PtRh2ScB (P4/mmm) was studied in r²SCAN, where its incompressibility equals 214 GPa. Within r²SCAN, ordered Hf0.25Zr0.75Co (Pmmm) is found to have an incompressibility of 137 GPa. Within r²SCAN, Sr2HoTaO6 (P21/c) is found to have an incompressibility of 153 GPa. Within r²SCAN, Hf2Ti3In2 (C2/m) is found to have an incompressibility of 101 GPa. FeNaK2O3 (Cmme) was studied in r2SCAN+U, where its incompressibility equals 59 GPa. AgCu9 (P4/mmm) was studied in r²SCAN, where its incompressibility equals 154 GPa. Within r²SCAN, RbBe2F5 (C2) is found to have an incompressibility of 20 GPa. Within r²SCAN, Pd2Cu9Au (P4/mmm) is found to have an incompressibility of 167 GPa. Within r²SCAN, CoLa2GeN (P21/m) is found to have an incompressibility of 79 GPa. Within r²SCAN, LiPrW2O8 (P-1) is found to have an incompressibility of 83 GPa. Al2Cu2Ni2TiZr (P-4m2) was studied in r²SCAN, where its incompressibility equals 158 GPa. AlZn2Sc3 (P4/mmm) was studied in r²SCAN, where its incompressibility equals 82 GPa. In4CuNi (P4/mmm) was studied in r²SCAN, where its incompressibility equals 82 GPa. Ca2SrBaSb2O (I4mm) was studied in r2SCAN+rVV10, where its incompressibility equals 46 GPa. Ti3Cu2In3 (P-62m) was studied in r²SCAN, where its incompressibility equals 111 GPa. Within r²SCAN, Zr2As2SeS (Imm2) is found to have an incompressibility of 103 GPa.